* gas-phase protolysis Ir(MeCp)(cod) + HCl → Ir(cod)Cl + MeCpH, MeCpH: 1-methylcyclopentadiene, cod: 1,5-cyclooctadiene: transition-state theory with Eckart tunneling on PBE0-D3(BJ)//ωB97X-D3(BJ) (remark: the same calculation in ωB97M-V missed its lab check on rates) log10 of the high-pressure-limit rate constant (cm³ molecule⁻¹ s⁻¹) at 100 °C -26.5, log10 of the high-pressure-limit rate constant (cm³ molecule⁻¹ s⁻¹) at 200 °C -23.8, log10 of the high-pressure-limit rate constant (cm³ molecule⁻¹ s⁻¹) at 300 °C -22.0, log10 of the high-pressure-limit rate constant (cm³ molecule⁻¹ s⁻¹) at 400 °C -20.8